At the DFT (r2SCAN) level, a MgAs$_{2}$O$_{6}$(10-11) slab (space group P-31m) shows a surface energy of 1.05 J m-2.

According to r2SCAN+rVV10, Tl$_{2}$MgSnSe$_{4}$ (thallium magnesium tin selenide) (space group I-42m) has a bulk modulus B of 31 GPa.

According to DFT (r2SCAN), the (112) surface of ZrNb12N (space group I4/mmm) has a surface energy of 2.30 J m-2.

At the hybrid DFT (HSE06) level, Ti3SnO8 (space group P-4m2) shows a calculated E$_{g}$ of 3.71 eV.

At the r2SCAN+rVV10 level, MgSn2S4 (space group Fd-3m) shows a total magnetic moment per atom of 0.00 μB/atom.

According to DFT (PBEsol), GeAsTe$_{3}$ (space group P2$_{1}$/m) has an intrinsic (phonon-limited) resistivity along the easy transport direction at 300 K of 55.44 μΩ-cm, a ratio of the resistivity along the least conductive direction to that along the most conductive of 3.31, a resistivity due to phonon scattering at 77 K, calculated with Ziman's formula of 19.76 μΩ-cm, a phonon-limited temperature coefficient of resistivity α (300 K) of 0.342 % per K, a τ$_{Drude}$(300 K) of 6.3 fs and a PBEsol plasma energy of 2.94 eV.

At the Boltzmann equation in PET-OMat, on a structure that the potential relaxed and DFT didn't level, BaVB$_{2}$O$_{6}$ (space group R-3) (temperature: 300, grain: 50) shows an average lattice thermal conductivity at 300 K for a grain size of 50 nm (BTE, machine-learning potential) of 2.10 W m⁻¹ K⁻¹.

At the r2SCAN+rVV10 level, CsLaIn$_{4}$I$_{8}$ (cesium lanthanum indium iodide) (space group P1) shows a maximum acousto-optic figure of merit M$_{2}$ for longitudinal waves of 587.75 10⁻¹⁵ s³/kg, a max. Brillouin FOM (n⁷p²/ρv) of 3519 10⁻⁹ m² s/kg and an orientation-averaged dn/dp of 123.01 10⁻³ per GPa.

According to HSE06, on the structure from r2SCAN+rVV10, Ta$_{2}$MoO$_{8}$ (tantalum molybdenum oxide) (space group Cmm2) has an ε$_{∞}$ (HSE06) of 5.53.

According to G0W0 from r2SCAN (with r2SCAN's spin-orbit coupling added), MgAl$_{2}$SiAs$_{4}$ (space group I-42m) has a calculated E$_{g}$^dir (G0W0+SOC) of 2.27 eV and a calculated energy difference between the lowest direct and fundamental quasiparticle gaps (G₀W₀ including spin–orbit coupling) of 0.00 eV.

According to DFT (r2SCAN), V6CoGa (space group P-4m2) has a G-modulus of 99 GPa and a tensile modulus of 251 GPa.

According to DFT (r2SCAN), CuZnS$_{2}$ (copper zinc sulfide) (space group I-42d) has a calculated E$_{g}$ of 0.00 eV.

At the DFT (r2SCAN) level, Si3Te2O12 (space group R-3) shows an ω$_{max}$(Γ) without LO-TO splitting of 1157 cm-1, an IR intensity ratio I$_{max}$(770–1250 cm⁻¹)/I$_{total}$(full spectrum) of 26 %, an IR intensity of the strongest mode between 770 and 1250 cm⁻¹ of 3863 km/mol per formula unit, a volume-normalized sum of IR mode intensities from 770 to 1250 cm⁻¹ of 47.10 km/mol per Å³ and a strongest IR peak position (770–1250 cm⁻¹) of 956 cm-1.

According to DFT (r2SCAN), Li4Pd3Pt (space group P-6m2) has a formation enthalpy of -0.47 eV atom⁻¹.

According to DFT (r2SCAN), DyCu2Si2 (space group I4/mmm) has a logarithmic average phonon frequency ω$_{log}$ in r2SCAN of 20.1 meV and a r2SCAN-calculated λ × mean-squared phonon energy of 169 meV².

According to DFT (r2SCAN), the (103) face of CaIr$_{2}$P$_{2}$ (calcium iridium phosphide) (space group I4/mmm) has an E$_{vac}$ − E$_{F}$ of 3.78 eV.

At the DFT (r2SCAN) level, the (331) surface of Na2O (space group Fm-3m) shows a surface energy of 0.59 J m-2.

At the DFT (r2SCAN) level, Tl2Zn3Se4 (space group Pmc21) shows a formation enthalpy of -0.63 eV atom⁻¹.

At the G0W0 from r2SCAN level, zeta-Ti$_{4}$N$_{3}$ shows a G0W0 quasiparticle lifetime of electrons 2 eV above the Fermi level of 4.2 fs, an inelastic mean free path (IMFP) of 2 eV electrons from G₀W₀ of 0.9 nm, an inelastic mean free path (IMFP) of 5 eV electrons from G₀W₀ of 0.3 nm, a τ$_{h}$ at 2 eV (G₀W₀) of 2.6 fs and a hot-hole inelastic mean free path λ$_{h}$ at 2 eV from one-shot GW of 0.7 nm.

At the DFT (r2SCAN) level, the Pt-In-Bi compound Pt$_{2}$InBi (space group P-6m2) shows a bulk modulus B of 126 GPa.

According to phonons alone in r2SCAN, at 300 K, Y$_{3}$C$_{2}$ (yttrium carbide) (space group P-3m1) (spin-orbit: if heavy) has a phonon-limited electrical resistivity at 300 K of 41.72 μΩ-cm and an electronic mean free path ℓ at T = 300 K from r²SCAN, with any spin–orbit coupling correction included of 9.8 nm.

According to r2SCAN+rVV10, Sc$_{6}$O$_{4}$Se$_{5}$ (space group C2/m) has a volume of 17.4 Å³ per atom.

According to DFT (r2SCAN), BiGaO3 (space group R3c) has a volume of 12.1 Å³ per atom.

At the r2SCAN+U level, WMoO$_{6}$ (tungsten molybdenum oxide) (space group Fm-3m) shows a total magnetic moment per atom of 0.00 μB/atom.